1. amorphous indium gallium zinc oxide with an atomic ratio of In:Ga:Zn = 1:2:1, Ga atom (bonded to 6 O; 3.80 Å from the defect) at an O vacancy holding one H (charge +1; as H on metal; the missing O was bonded to 1 In, 2 Ga and 1 Zn; nearest metals Ga at 1.8 Å, In at 2.0 Å, Ga at 2.5 Å, Zn at 2.6 Å and Ga at 3.7 Å): HSE06 on r2SCAN geometries (remark: such values missed their lab check; a learned potential made the glass) ⁷¹Ga NMR quadrupolar coupling parameter C_Q 17.5 MHz
2. amorphous InGaZnO$_{4}$ with a low mass density of 5.24 g cm⁻³, O atom (bonded to 1 In, 1 Ga and 2 Zn at 1.96 to 2.17 Å), pristine structure from quench run 7: r2SCAN meta-GGA (remark: such values missed their lab check; a learned potential made the glass) ¹⁷O NMR quadrupolar coupling parameter C_Q -1.42 MHz, quadrupolar asymmetry parameter η$_{Q}$ 0.38
3. gaseous MoMe(CO)3, name: tricarbonyl(methyl)molybdenum: binary-encounter-Bethe (BEB) theory on Hartree-Fock orbitals with an ωB97M-V threshold (remark: not checked against measurements; Hartree-Fock's electronic state may differ from DFT's) electron-impact ionization rate constant (Maxwellian EEDF, T$_{e}$ = 2 eV) 6e-16 m³/s, electron-impact ionization rate constant (Maxwellian EEDF, T$_{e}$ = 3 eV) 3.7e-15 m³/s, electron-impact ionization rate constant (Maxwellian EEDF, T$_{e}$ = 5 eV) 2.1e-14 m³/s, electron-impact ionization rate constant (Maxwellian EEDF, T$_{e}$ = 10 eV) 1e-13 m³/s
4. reaction TiNI* + H* → TiN* + HI* on N/Ti-terminated TiN(100): harmonic transition-state theory on rev-vdW-DF2 (remark: this method missed its lab check on barriers; no saddle, and the path may rise further) log10 of the forward rate coefficient in s⁻¹ per surface site at 200 °C, for unit coverages of the reactants -9.8, log10 of the forward rate coefficient in s⁻¹ per surface site at 300 °C, for unit coverages of the reactants -5.6, log10 of the forward rate coefficient in s⁻¹ per surface site at 400 °C, for unit coverages of the reactants -2.6, base-10 logarithm of the per-site reverse rate constant in s⁻¹ at 300 °C and unit coverages 13.1
5. gas-phase dissociative electron attachment e⁻ + AlCl(NEtMe) → AlCl + NEtMe⁻: PBE0-D3(BJ)//ωB97X-D3(BJ) (remark: not checked against measurements) thermochemical reaction threshold ΔE(0 K) 1.41 eV
6. Rh(CH2CHCHCH2) adsorbed on Rh(211): RPBE//rev-vdW-DF2 (remark: the same calculation in rev-vdW-DF2 missed its lab check) formation energy (reference species: Rh(s), CH$_{4}$(g), H$_{2}$(g)) 3.73 eV
7. TaSi$_{2}$ (P6$_{2}$22), substitutional Ti on the Si site, Δμ$_{i}$ ≤ 0 and vacancy E$_{f}$ ≥ 0 as the only bounds on the rich limits, no limits from other compounds: optB86b-vdW on r2SCAN geometries (remark: not checked against measurements) heat of solution of bulk titanium at the Ta-rich limit 0.16 eV, heat of solution of bulk titanium at the Si-rich limit 0.84 eV
8. B2H6 adsorbed on bare NiAl(110), coverage 1.08 per nm², intact: r2SCAN+rVV10 (remark: this method missed its lab check; partly dissociated, with a bond stretched by over 18%; at best metastable, as a reacted form is lower in r2SCAN+rVV10) electronic adsorption energy ΔE$_{ads}$, exothermic negative -0.31 eV
9. the gas-phase dissociation CBr2I → CBr2 + I: r2SCAN-D4//ωB97X-D3(BJ) (remark: not checked against measurements) BDE(0 K) 1.85 eV
10. gas-phase reaction Al(CH3CH(CH3)O)(CH3)2 + SiH(NH2)3 → AlH(CH3)2 + Si(NH2)3(OCH(CH3)2), second reactant: a molecular model of a hydride on nitride; surface modeled: silicon nitride: PW6B95-D3(BJ)//ωB97X-D3(BJ) (remark: not checked against measurements; the saddle lies below the separated products) enthalpy barrier at 298 K with respect to the free reactants on the singlet potential energy surface -17.6 kJ/mol
11. Cu2O(100) with 5.6 bridging OH per nm² (a model of copper's native oxide), tricarbonyl(trimethylenemethane)ruthenium adsorbed on a full inhibitor layer of butanethiol (bound by BuSH + OH* → C4H9S* + H2O; 5.6 per nm²), less one molecule per cell,, 1.43 nm² cell, gas at 10 Pa: transition-state theory on HSE06-D3(BJ)//r2SCAN+rVV10 (remark: not checked against measurements; with estimated vibrations) log10(equilibrium coverage) of the molecularly adsorbed species at 250 °C, as a fraction of sites and with reactions neglected -9.3
12. orthorhombic antipolar ZrO$_{2}$ (space group No. 61, Pbca) containing calcium on 3.12% of its cation sites and charge-balancing oxygen vacancies on 1.56% of its O sites, -1% biaxial strain relative to the polar phase's (001) plane, lowest-energy orientation for this phase, one Zr$_{31}$CaO$_{63}$ SQS cell: HSE06 on r2SCAN+rVV10 geometries (remark: not checked against measurements) calculated band gap (counting any defect levels) 5.2 eV
13. two-layer H-MoTe$_{2}$ slab in parallel orientation shearing from AbA-BcB to AbA-CaC stacking order, P$_{⊥}$ = 1 GPa, sites bottom → top, anions uppercase: DFT-LDA (remark: the same calculation in r2SCAN+rVV10 missed its lab check) domain wall width w$_{shear}$ (FK model) 2.56 nm
14. pristine Cu(111), tetrakis(dimethylamido)hafnium adsorbed on a full inhibitor layer of (dimethylamino)dimethyl(octyl)silane (bound by SiMe2(nOct)(NMe2) → SiC12H28N* + ½ H2; 1.3 per nm²), less one molecule per cell,, 1.48 nm² supercell: transition-state theory on r2SCAN+rVV10 (remark: not checked against measurements; with estimated vibrations) Arrhenius desorption activation energy of the intact molecule at 250 °C 1.47 eV, log10(A$_{des}$ / s⁻¹) for molecular desorption at 250 °C 22.3, log10 of the rate constant for non-dissociative desorption in s⁻¹ at 150 °C 4.8, log10 of the rate constant for non-dissociative desorption in s⁻¹ at 250 °C 8.1, log10 of the rate constant for non-dissociative desorption in s⁻¹ at 350 °C 10.4
15. 4H-SiC, substitutional B on the C site adjacent to substitutional O on the C site, 4H polytype, charge 0, spin 1/2, on the hexagonal site of C and the quasi-cubic site of C, about Cs symmetry, nucleus: B with 4 Si at 1.89 to 1.96 Å, part of the defect, 3.16 Å from the atom with the most spin: HSE06 hybrid DFT ¹¹B nuclear quadrupole coupling eQV_zz/h 0.47 MHz, electric field gradient asymmetry parameter 0.76, net spin within the atom's Voronoi cell 0.005 electrons, p-projected spin magnetization within the atom's PAW sphere 0.001 electrons
16. TiO$_{2}$ in the rutile structure with Hf occupying 1 of the Ti sites in 8 formula units, C2/m phase, (001) film, biaxial strain of -2%: DFT-LDA (remark: not checked against measurements) elastic strain energy relative to the stress-free state 30.5 meV per formula unit, average in-plane stress σ$_{avg}$ (> 0 for tension) -8.2 GPa
17. a free-standing (112) film of 10 cation layers cut from tetragonal (P42/nmc) HfO2, indexed on a 3.6 × 3.6 × 5.2 Å cell, bare: r2SCAN+rVV10 (remark: not checked against measurements; the film left that phase as it relaxed, and what it became depends on the search; the k-mesh can miss a band edge) mean IE of the two faces 5.85 eV, average electron affinity (EA) of the top and bottom surfaces 1.59 eV, calculated band gap (counting any surface states) 4.3 eV
18. layered hexagonal phase of ZnO with a cadmium cation fraction of 8.33%, constrained to stay flat, unstressed, disorder represented by a single Zn$_{44}$Cd$_{4}$O$_{48}$ quasirandom cell: r2SCAN meta-GGA (remark: not checked against measurements) total energy relative to the wurtzite structure 114.9 meV per formula unit
19. gaseous OsS2⁻, doublet, anion of: osmium disulfide: ωB97X-D3(BJ) center–ligand internuclear distance R(Os–S) 2.095 Å, angle subtended at Os by two S atoms 151 degrees
20. the aqueous cleavage of the Ge-Si bond of Ge(SiH3)3-SiH3 (a cluster model of SiGe) by OH⁻, 3 further explicit waters, etchant at 1 mol/L, direct path with no adduct: ωB97M-V/C-PCM//B3LYP-D4 (remark: this method missed its lab check; the change with temperature is unreliable; ωB97M-V's barriers for Ge and SiGe are far above those from measured etch rates) log10 of the per-bond transition state theory rate in s⁻¹ at 80 °C in 1 M etchant -7.8
21. the aqueous cleavage of the Ge-O bond of GeCl(OH)2-OGeH3 (a cluster model of GeO2) by acid hydrolysis with H3O⁺, 3 further explicit waters, etchant at 1 mol/L, associative path: LC-ωPBE-D3(BJ)/SMD//B3LYP-D4 (remark: this method missed its lab check) Gibbs free energy of association of the separated reactants into the reactant complex at 25 °C 29.3 kJ/mol, Gibbs energy of activation for TS1 measured from the separated reactants (Ge-O formation and H transfer, 25 °C) 51.2 kJ/mol, free energy of intermediate 1 (adduct) at 25 °C with respect to the separated reactants 39.0 kJ/mol, free energy of the hydrogen-transfer transition state TS2 with respect to the isolated reactants at 25 °C 40.1 kJ/mol, Gibbs free energy change from the separated reactants to the second intermediate, an adduct, at 25 °C 42.2 kJ/mol, ΔG‡ for Ge-O bond cleavage via TS3 measured from the separated reactants at 25 °C 58.0 kJ/mol
22. gaseous Mo(CO)2(N2), name: dicarbonyl(dinitrogen)molybdenum: PBE0-D3(BJ)//ωB97X-D3(BJ) IE_v 7.81 eV
23. gaseous RhCl2(NH2)⁻, doublet, anion of: amidodichlororhodium: ωB97X-D3(BJ) center–ligand internuclear distance R(Rh–Cl) 2.340 Å, Rh–N separation 1.868 Å, angle subtended at Rh by two Cl atoms 170 degrees, Cl-Rh-N bond angle 95 degrees
24. dissociation of SiF2I2* into SiFI2* and F* on Si-terminated hexagonal MoSi2(10-11): harmonic transition-state theory on r2SCAN+rVV10//rev-vdW-DF2 (remark: the same calculation in rev-vdW-DF2 missed its lab check on barriers; an adsorbate has partly split) base-10 logarithm of the per-site reverse rate constant in s⁻¹ at 300 °C and unit coverages -1.5
25. ScF3(100) at its fivefold site, reaction Sc* + PMe3(g) → Sc(PMe3)* at a top Sc atom (originally bonded to 5 F), 1.62 nm² cell: rev-vdW-DF2//r2SCAN+rVV10 (remark: not checked against measurements) ΔE$_{rxn}$ for the ligand-uptake step -1.50 eV
26. orthorhombic-phase (100) HfO$_{2}$ on top of a-Al$_{2}$O$_{3}$, mean line of the regular O atoms inside the amorphous Al2O3 in a stack: HSE06 ΔSCF (remark: one small model of the interface; the band offset between the layers probably has the wrong sign) core-level O 1s binding energy (from the valence band maximum of orthorhombic HfO2, calibrated to one measured line) 528.06 eV
27. monolayer MoS2, after adsorbing 2.9 O per nm², reaction O(g) → O(surface), 1.40 nm² cell: HSE06//r2SCAN+rVV10 (remark: not checked against measurements; this coverage is unstable against its neighbours, or a lower structure was missed) ΔE$_{r}$ averaged over coverage from 0 to this value -3.01 eV
28. bare Ru(0001), reaction HfCl4 → HfCl3* + Cl* at a full inhibitor layer of pivalic acid (bound by tBuCOOH → C5H9O2* + ½ H2; 3.8 per nm²), 1.57 nm² cell: optB88-vdW//r2SCAN+rVV10 (remark: not checked against measurements; the top may be a constrained point on the way into the layer) energy of the transition state with respect to the separated reactants -0.31 eV, TS energy on the inhibited surface relative to that on the uninhibited surface, each at its best site 1.93 eV
29. In-Zn-O in the amorphous phase (In:Zn at. ratio 1:3), Zn atom (neighbours O at 1.91, 1.94 and 2.05 Å; nearest metal Zn at 2.74 Å; 3.91 Å from the defect) at interstitial H (charge +1; as a hydroxyl; nearest metals Zn at 2.3 Å, Zn at 2.4 Å, Zn at 2.5 Å, Zn at 2.6 Å and Zn at 2.7 Å): LAK on r2SCAN geometries (remark: such values missed their lab check; a learned potential made the glass) nuclear quadrupole coupling constant C_Q of ⁶⁷Zn 40.3 MHz, quadrupolar asymmetry parameter η$_{Q}$ 0.69
30. one Sc atom on free-standing monolayer h-BN with a single B vacancy, where it lands, in a periodic sheet of 71 atoms: HSE06+rVV10 on r2SCAN+rVV10 geometries energy of the highest occupied state referenced to the atom-side vacuum level -5.71 eV, E$_{LUMO}$ vs. vacuum level on the side with the atom -1.89 eV
31. F_ads on free-standing monolayer puckered SnS: rev-vdW-DF2 lowest-energy charge state for a mid-gap Fermi level -1 e
32. amorphous indium gallium zinc oxide with an atomic ratio of In:Ga:Zn = 4:2:3, Zn atom (with a share of the trapped electrons; neighbours O at 1.91, 1.91 and 2.11 Å; nearest metal In at 2.70 Å; 3.77 Å from the defect) at interstitial H (charge -1; as a hydroxyl; nearest metals In at 2.4 Å, In at 2.5 Å, Ga at 2.9 Å, Ga at 2.9 Å and In at 3.1 Å): r2SCAN meta-GGA (remark: not checked against measurements; a learned potential made the glass; it may ionize in a larger cell; metals trap two of the electrons, and in HSE06 such forms are almost never as stable as charge +1; includes a lasting rearrangement of the glass; without the cell's charged background, about 0.2 eV higher per unit of positive charge; with the core hole its sign may differ) Zn 1s binding energy shift without final-state effects, relative to the Zn average in the defect-free film 0.37 eV, Zn 1s binding energy shift without final-state effects, relative to the same atom in the absence of the defect 0.73 eV